Calculations on Zn solute atom at an Al lattice site near the I2 SF on (0001) of AlN (aluminium nitride) in No. 186 (q = -1) with r2SCAN meta-GGA yield a QTAIM charge of Zn in the site adjacent to the fault plane of 1.07 e, a shortest interatomic distance from Zn at the site adjacent to the fault plane (closest site) of 2.016 Å, a net atomic charge of Zn from Bader analysis, far from the fault of 1.10 e and a Zn nearest-neighbour distance far from the fault plane of 2.016 Å. Calculations on F on O's site next to N on O's site in monoclinic HfO2 in P21/c (in its lowest form at each charge) with HSE06 hybrid DFT (remark: not checked against measurements) yield a relaxation volume in charge state -1 with the Fermi level at the valence band maximum of 4.1 Å^3 and a trace of the relaxation volume tensor for q = -1, E_F at the CBM of 4.0 Å^3.